Computed values

compound & symmetry & case & functional & remark & highest optical phonon frequency at Γ [cm^-1] \\
\hline
RbLiZrF6 & P312 & - & HSE & without LO-TO splitting & 580 \\
Heusler MnFe$_{2}$Si & - & +0.75% strain applied along the [001] axis & r²SCAN & without LO-TO splitting & 350 \\
LuLiO$_{2}$ & P6$_{3}$/mmc & - & GGA-PBEsol & without LO-TO splitting & 891 \\
Mn$_{2}$AlB$_{2}$ MAB phase & - & +2% strain applied along the [100] axis & r²SCAN & without LO-TO splitting & 896 \\